DFT results

| Crystal | Space group | Functional | Volume [Å³/atom] |
|---|---|---|---|
| OsSbTe | P21/c | r2SCAN | 22.5 |